Computed values

compound	method	remark	result
In/Ga2AsSb(001) stack	r²SCAN	-	specific interfacial energy 0.31 J/m^2
InSb/CdTe heterojunction grown on InSb(110)	HSE06 + SOC	this method failed a lab check: barrier for electrons	conduction band lineup (CdTe measured from InSb) 0.482 eV